vdW-DF2 run on Zr2ZnIn in No. 47, (110) facet, 9.9 Å film finished: electronic density of states near the Fermi level (within about 0.2 eV) = 1.008 states/eV per atom
r2SCAN run on Au3Cu7Ga4 in No. 2, neutral Ga monovacancy (V_Ga) (next to 3 Au and 7 Cu), 28-atom cell finished: electronic density of states near the Fermi level (within about 0.4 eV) = 0.297 states/eV per atom
LDA run on Co2ZrSi2 in No. 139, Mn substituting for Zr (Mn_Zr), 1 in 5 (remark: doubtful: it includes the strain energy of another functional's geometry) finished: ΔE_sub = 3.8 eV
HSE06 run on PbSbO2I in No. 11, (010) facet, 10.6 Å film finished: VBM depth below vacuum = 5.9 eV
HSE06 run on ZnSiO3 in No. 30, (010) facet, 14.4 Å film finished: specific surface energy = 0.7 J m⁻²
PBEsol run on ScIrGa in No. 189, (10-10) facet, 12.1 Å film finished: specific surface energy = 1.8 J m⁻²
HSE06 run on CaAuSb in P63mc, (11-20) surface, 4.6 Å film finished: conduction band minimum below the vacuum level = 3.2 eV
PBEsol run on Pt4Pd3Sb in No. 139, (100) facet, 6.0 Å film finished: E_vac − EF = 5.2 eV
PBEsol run on Ba6PN2 in No. 12, (010) facet, 8.2 Å film finished: E_vac − EF = 2.2 eV
HSE06+D3 run on InGaTe5 in No. 36 finished: volume per atom = 34 A^3/atom
r2SCAN run on K2MgZrS4 in No. 10 finished: lattice parameter along the a axis = 6.642 Å, unit-cell parameter b = 3.835 Å, c lattice constant = 7.585 Å, crystal density = 2.896 g cm⁻³, average nearest-neighbour interatomic distance = 2.722 Å, conventional unit cell angle β = 107.1 deg
HSE12 run on SrIrBN in P4/nmm, (100) surface, 13.1 Å film finished: E_vac − EF = 3.6 eV